DFT results

| crystal | space group | method | mean electron mass [electron masses] |
|---|---|---|---|
| La4MgTe7 | Cm | r2SCAN+rVV10 | 0.61 |